Calculated properties

r2SCAN+rVV10//rev-vdW-DF2 run on the reaction Si3H8* → SiH3SiH2SiH2* + H* on Ru/Si-terminated CsCl-type RuSi(110) precovered with 7.2 Cl per nm², 0.97 nm² cell (remark: the same calculation in rev-vdW-DF2 missed its lab check on clean surfaces' barriers; the surface itself rearranges; the layer rearranges into a higher form than its reference, and a lower one may exist; the barrier may be too high, as the path starts above the reactants' lowest state; the saddle has no imaginary mode on a rigid slab; the saddle is mainly another motion than the bond's breaking) finished: reverse activation barrier from the separately adsorbed products = 0.25 eV
HSE run on m-HfO2, W_Hf-C_O associate, charge -2, spin 1, on the O site with 4 Hf at a mean 2.20 Å, about C1 symmetry, nucleus: W with 1 C at 2.04 Å and 6 O at 2.07 to 2.23 Å, part of the defect and with the most spin (remark: transition-metal guests' couplings missed their lab check; much of the isotropic part may be the PAW potential's error; the PAW potential made test molecules' isotropic parts too large; the orbital term is left out, and may be large; the isotropic part lacks core polarization; in a test radical the isotropic part was over 25% off the all-electron value) finished: ¹⁸³W hyperfine tensor principal value of smallest magnitude = -145 MHz, ¹⁸³W hyperfine tensor principal value of intermediate magnitude = -155 MHz, largest-magnitude principal value of the ¹⁸³W hyperfine tensor = -177 MHz
DD-PBE0 on HSE06 geometries run on alpha-Al2O3, Rh_Al center, charge -1, spin 1/2, about C1 symmetry, nucleus: Al with 6 O at 1.82 to 2.03 Å, 2.76 Å from the atom with the most spin finished: ²⁷Al nuclear quadrupole coupling constant (NQCC) = -1.93 MHz, spin density integrated over the atom's Voronoi cell = -0.002 electrons
GGA-PBEsol run on α-cristobalite SiO2(101) with 2.4 OSiMe3 and 2.4 OH per nm², band of the umbrella of CH3 bonded to Si (2 modes per cell) at the reacting site before the step O-H* + SiMe3(NMe2) → O-SiMe3* + HNMe2, 1.6 nm² cell (remark: not checked against measurements; one of several forms of this termination; rough, from few k-points) finished: IR band intensity per simulation cell (sum over both field directions parallel to the surface) = 110 km/mol
r2SCAN with a full core hole run on amorphous In2O3, O atom (neighbours In at 2.04 Å (which has 4 O), In at 2.07 Å (5 O), In at 2.13 Å (5 O); 2.83 Å from the defect) at an O vacancy (charge +2; the missing O was bonded to 3 In; nearest metals In at 2.3 Å, In at 2.4 Å, In at 3.3 Å, In at 3.4 Å and In at 4.0 Å), 1 eV broadening, energy scale calibrated to ZnO's measured peak (remark: not checked against measurements; a learned potential made the glass; includes a lasting rearrangement of the glass) finished: cross section at the 1st of 3 maxima in the O K-edge NEXAFS spectrum = 1.25 Mb, O K-edge absorption cross section at the 2nd of 3 peaks = 0.63 Mb, O K-edge XAS peak height (absolute cross section, 3rd of 3 peaks) = 0.50 Mb
optB88-vdW//rev-vdW-DF2 run on surface reaction CH3OH_ads → CH3O_ads + H_ads on Ir(111) with 2.9 × 10¹⁴ cm⁻² of preadsorbed PF3, supercell area of 1.03 nm² (remark: the same calculation in rev-vdW-DF2 missed its lab check on clean surfaces' barriers) finished: activation energy (Ea) relative to the adsorbed reactant state = 0.84 eV, reverse activation barrier from the separately adsorbed products = 0.62 eV, transition-state energy relative to that on the clean surface, both referenced to the gas phase = 0.02 eV
rev-vdW-DF2 run on Zr_Ru defect 2.1 Å beneath the Al/Ru-terminated (110) surface of RuAl (remark: this method missed its lab check on pure metals) finished: E_f(Zr_Ru) with respect to solid Zr and Ru = -0.67 eV, E_segr from a like site at 4.2 Å depth to this site (negative if exothermic) = -0.99 eV
r2SCAN on HSE06 geometries run on 4H-SiC, Mo_Si center, 4H polytype, charge 0, spin 1, on the quasi-cubic site of Si, about C3v symmetry, nucleus: C with 4 Si at 1.87 to 1.90 Å, 4.76 Å from the atom with the most spin, mean of 6 alike (remark: in a test radical the isotropic part was over 25% off the all-electron value) finished: carbon-13 contact hyperfine coupling = 1.53 MHz, axial component b of the carbon-13 hyperfine tensor (A∥ = a + 2b) = 0.19 MHz
GGA-PBEsol run on BaTiO3 (perovskite, 8 f.u.) with Gd-for-Ba substitution (×2) and Ba vacancy (×1), stress-free P4mm structure, most stable ordering found, pseudocubic frame with a ≤ b ≤ c (remark: not checked against measurements; functionals give different forms of the perovskite cell; the cell is polar, so this may be a frozen ferroelectric's response; includes local shifts around the defects) finished: point-charge polarization with formal ionic charges = 51.0 μC/cm²
rev-vdW-DF2 run on saddle point for N diffusing into ferromagnetic Co(0001), N overlayer of 4.2 nm⁻² (2/cell), least-bound adatom between its lowest-energy sites at depth ≤ 2.15 Å and at 2.15–4.3 Å, the rest remaining on the surface finished: height of N relative to the top atomic plane of the clean surface = -2.18 angstrom, r(N–nearest Co) = 1.71 angstrom, minimum separation between this N and the remaining N adatoms = 3.48 angstrom, N Bader charge = -0.91 e, Δm_tot of the slab = -4.7 μ_B
rev-vdW-DF2 run on the reaction SiH4* → SiH3* + H* on Rh(211) precovered with 5.6 Cl per nm², 1.07 nm² cell (remark: this method missed its lab check on clean surfaces' barriers; an adsorbed state may be short-lived; only a state on top of the layer, and a chemisorbed one may have been missed; it may split as it lands; no saddle, as the path falls straight to the products; the top lies below the separated reactants or products) finished: energy barrier of the proposed pathway from the adsorbed reactant = -0.07 eV
r²SCAN run on hexagonal La2O3 in P-3m1, Al on La's site next to Ge on La's site, charge -1, C1 but nearly Cs symmetry, local vibrational mode: the 3rd highest of 4, mainly a stretch of O-Al finished: fraction of the mode's kinetic energy on one O atom 1.81 Å from the defect Al atom = 0.42, fraction of the mode's kinetic energy on one O atom 1.83 Å from the defect Al atom = 0.26, proportion of the vibrational mode's kinetic energy localised on the aluminum of the defect = 0.23, fraction of the mode's kinetic energy on one O atom 1.77 Å from the defect Al atom = 0.03, angle of the mode eigenvector to the crystallographic c axis at the defect's aluminum atom = 68 °
rev-vdW-DF2 run on adsorbate-free Cu(110) surface, ordered monolayer of the phosphonic acid C6H7O3P (R-PO(OH)2 → RPO3H* + ½ H2, R = phenyl), molecules packed at 4.46 per nm², 2 to a cell (remark: this kind of calculation missed its lab check; such changes were mostly too negative; a thicker slab binds a little more weakly; a proton has passed between the heads, so the equation gives their average form) finished: work-function modification Δϕ due to the coating = -1.32 eV
rev-vdW-DF2//r2SCAN+rVV10 run on H-terminated Si(100)-(2×1) with one H per dimer atom, reaction Si-H* + Al(acac)3 → Si-Al(acac)2* + Hacac (ligand exchange on a hydrogen-ended surface), cell area 1.18 nm² (remark: not checked against measurements; crowded by its periodic images) finished: E(TS) − E(adsorbed reactants) = 2.26 eV, transition-state energy relative to the separated reactants = 1.57 eV, backward activation energy from the adsorbed product complex = 0.20 eV
HSE run on cubic Y2O3 in Ia-3, interstitial O next to interstitial O, charge +1, spin 1/2, about C1 symmetry, nucleus: O with 4 Y at 2.27 to 2.32 Å, 2.68 Å from the atom with the most spin finished: ¹⁷O isotropic hyperfine coupling constant = -2.95 MHz, electron–nuclear dipolar coupling constant T for ¹⁷O (A∥ = A_iso + 2T) = -4.86 MHz, ¹⁷O quadrupolar coupling constant CQ = -0.79 MHz, EFG asymmetry parameter η = 0.61, spin density integrated over the atom's Voronoi cell = 0.026 electrons, atomic s spin population ρs (PAW sphere) = 0.001 electrons
LDA on r2SCAN+rVV10 geometries run on a shorted capacitor of polar (Pca21) ZrO2 (001) between LaO-ended LaNiO3(001) electrodes, 8 cation planes thick, cubic perovskite LaNiO3 strained to fit the film, abrupt single-domain model, polarization counted from cubic fluorite (remark: the same calculation in HSE06 missed its lab check; the electrode is strained by up to 5.7%; an electrode reconstructed) finished: n-type Schottky barrier with polarisation pointing away from the interface = 2.47 eV, Schottky barrier for electrons ΦBn (P toward the contact) = 2.10 eV, EF − EV at the interface that the polarisation points away from = 1.30 eV, hole Schottky barrier height with polarization pointing toward the interface = 1.66 eV
r2SCAN + T-matrix and Boltzmann transport run on hexagonal GaN, Al_i center, direction-averaged, q = +1, n_def = 1e20 cm⁻³, carrier-phonon scattering not included (remark: this method missed its lab check on dopants that give free carriers; the defect's scattering is probably a little low) finished: reduction in lattice thermal conductivity at room temperature = 65 %, increase in inverse thermal conductivity at room temperature = 7.6 m K/kW
r2SCAN+rVV10 run on a shorted capacitor of wurtzite AlN (0001) between Ru(0001) electrodes, 8 cation planes thick, hcp Ru strained to fit the film, abrupt single-domain model, with 1/3 N removed for each outermost cation at its top interface, polarized toward the top interface (remark: the same calculation in HSE06 missed its lab check) finished: n-type Schottky barrier with polarisation pointing away from the interface = 2.93 eV, Schottky barrier for electrons ΦBn (P toward the contact) = 0.44 eV, EF − EV at the interface that the polarisation points away from = 1.91 eV, hole Schottky barrier height with polarization pointing toward the interface = 4.40 eV
r²SCAN run on amorphous In-Ga-Zn-O (In:Ga:Zn = 1:1:4), Ga atom (bonded to 4 O; 3.28 Å from the defect) at an O vacancy holding two H (charge +2; as one H on metal and a hydroxyl; the missing O was bonded to 1 In, 1 Ga and 2 Zn; nearest metals Ga at 1.9 Å, Zn at 2.0 Å, In at 2.6 Å, Ga at 3.3 Å and Zn at 3.5 Å) (remark: not checked against measurements; a learned potential made the glass; the structure isn't a minimum in HSE06; without the cell's charged background, about 0.2 eV higher per unit of positive charge; with the core hole its sign may differ) finished: initial-state chemical shift of the Ga 1s binding energy from its mean in the defect-free film = -0.21 eV, Ga 1s BE shift (initial state only, same atom, defective minus pristine) = 0.11 eV
r²SCAN run on single C atom inserted into amorphous Ti35Si22N43, in one cell, at the highest saddle of the easiest endless path, with nearby atoms Si 1.87, Ti 1.97, Ti 1.98 Å away (remark: a learned potential made the glass) finished: lowest of three C normal-mode frequencies (imaginary), host fixed = 169 cm⁻¹, second-highest of the three vibrational frequencies of C in the frozen host = 586 cm⁻¹, highest of the three normal-mode frequencies of carbon in a rigid host = 786 cm⁻¹
optB86b-vdW on r2SCAN geometries run on hexagonal TaN in P-62m, Ti_i diffusion (remark: not checked against measurements) finished: migration energy along [001] = 1.20 eV, 3D migration barrier = 1.22 eV
DD-PBE0 on HSE06 geometries run on monoclinic ZrO2 in P2_1/c, N_O-La_Zr associate, charge -1, spin 1/2, on the O site with 4 Zr at a mean 2.21 Å, about C1 symmetry, nucleus: O with 4 Zr at 2.12 to 2.36 Å, 2.6 Å from the atom with the most spin (remark: this charge is never the stable one) finished: ¹⁷O isotropic hyperfine coupling constant = -14.2 MHz, electron–nuclear dipolar coupling constant T for ¹⁷O (A∥ = A_iso + 2T) = -5.83 MHz, ¹⁷O quadrupolar coupling constant CQ = -0.86 MHz, spin density integrated over the atom's Voronoi cell = 0.033 electrons
r²SCAN run on bare MgO(100) modified by 2:1 F-for-O replacement (5.7/nm²), recoil ejection of MgF from the surface, outward-normal kick to the whole MgF group incl. shared ligands, 1 Mg-O, 3 Mg-F and 2 F-Mg bonds to the surface, Mg 0.16 Å below the highest atom, 1.41 nm² cell, 0 K (remark: not checked against measurements) finished: single-point removal energy of neutral MgF with no geometry optimization = 10.09 eV
PBE0-D3(BJ)//ωB97X-D3(BJ) run on gas-phase silylation reaction WOF4 + SiHCl3 → WO(SiCl3)F3 + HF (remark: not checked against measurements) finished: H(products) − H(reactants) at 298 K = 120.6 kJ mol⁻¹
HSE run on β-Ga2O3 in C2/m, technetium at the gallium position, charge +3, spin 1/2, on the Ga site with 4 O at a mean 1.84 Å, about Cs symmetry, nucleus: Tc with 4 O at 1.73 to 1.76 Å, part of the defect and with the most spin (remark: not checked against measurements) finished: CQ(⁹⁹Tc) = -18.7 MHz, EFG asymmetry parameter η = 0.52
HSE run on diamond-cubic Ge in Fd-3m, interstitial Zn, at the measured lattice, charge +1, spin 1/2, about Td symmetry, nucleus: Ge with 4 Ge at 2.44 to 2.45 Å, 10.11 Å from the atom with the most spin, mean of 12 alike (remark: probably depends on the cell's size; the isotropic part lacks core polarization) finished: germanium-73 hyperfine tensor eigenvalue closest to zero = -2.55 MHz, germanium-73 hyperfine tensor eigenvalue with the middle absolute value = -2.61 MHz, principal component of A(⁷³Ge) with the largest absolute value = -2.94 MHz
HSE run on BN in F-43m, Be on B's site next to Be on B's site, in its lowest form at each charge (remark: the spin is unsure; not checked against measurements) finished: ΔE^f (q = 0, hydrostatic, ΔV/V0 = -1.5%) = 202 meV, ΔE^f (q = 0, hydrostatic, ΔV/V0 = +1.5%) = -204 meV, change in defect formation energy at -2% biaxial strain in the (001) plane, most favorable orientation, charge state 0 = 158 meV, change in defect formation energy at +2% biaxial strain in the (001) plane, most favorable orientation, charge state 0 = -587 meV, change in defect formation energy at -1% strain under uniaxial stress along [110] for charge state 0, most favorable orientation = -29 meV, change in defect formation energy at +1% strain under uniaxial stress along [110] for charge state 0, most favorable orientation = -142 meV
r2SCAN+rVV10//rev-vdW-DF2 run on Ti(CH3)Cl3* → Ti(CH2)Cl3* + H* on Al-terminated Al3Ti(110) with 17.1 Al/nm² preadsorbed, supercell area of 1.4 nm² (remark: the same calculation in rev-vdW-DF2 missed its lab check on clean surfaces' barriers; the clean surface was searched harder than the layer; DFT didn't follow the whole path) finished: transition-state energy relative to that on the clean surface, both referenced to the gas phase = 0.72 eV
r2SCAN+rVV10 on rescaled rev-vdW-DF2 geometries run on outward nitrogen transport at the (10-11)-oriented ruthenium surface, N coverage 4.5 atoms/nm² (3 per cell), most weakly bound atom moving from its most stable subsurface site (depth ≤ 2.15 Å) to its most stable surface site, the rest staying adsorbed (remark: not checked against measurements) finished: ZPE-uncorrected overall barrier = 0.00 eV
r2SCAN+rVV10 run on bare molybdenum (110) substrate, band of the C-H stretch of CH3 bonded to two Mo and Pt (the 3rd highest in wavenumber of 3 such; one mode per cell) at the reacting site after the step Pt(MeCp)Me3 → Pt(MeCp)Me2* + Me*, 1.1 nm² surface cell (remark: such values missed their lab check in r2SCAN+rVV10; other bonds also changed, which the equation doesn't show; the product may have lower forms) finished: ω_harm = 2206 cm⁻¹, ν_anh (Morse estimate) = 2071 cm⁻¹, harmonic wavenumber after deuteration (H → D) = 1608 cm⁻¹
r2SCAN+rVV10 run on substrate-free Hf0.5Zr0.5O2 film 6 cation layers thick, cut parallel to the (100) plane of the antipolar Pbca crystal, 2 HCl adsorbed on each side of the slab per 27 Å² cell, Hf and Zr on alternating planes, indexed to a 10.0 × 5.2 × 5.1 Å bulk cell (remark: not checked against measurements) finished: effective coordination number in cation layer 1 from the surface, averaged over both faces = 6.7, effective coordination number in cation layer 2 from the surface, averaged over both faces = 6.8, effective coordination number in cation layer 3 from the surface, averaged over both faces = 6.9
HSE06 on r2SCAN geometries run on amorphous gallium zinc oxide with an atomic Ga:Zn ratio of 2:1, Ga atom (bonded to 4 O; 3.65 Å from the defect) at an O vacancy holding two H (charge 0; as two H on metals; the missing O was bonded to 2 Ga and 2 Zn; nearest metals Ga at 2.2 Å, Ga at 2.4 Å, Zn at 2.5 Å, Zn at 2.6 Å and Ga at 3.6 Å) (remark: such values missed their lab check; a learned potential made the glass) finished: nuclear quadrupole coupling constant C_Q of ⁷¹Ga = -15.5 MHz